Simulation summary

Ti6Zn2AlIn3 (space group I4mm) | DFT (PBEsol) | frequency of the lowest Γ-point optical mode (negative values denote imaginary frequencies) 87.26 cm-1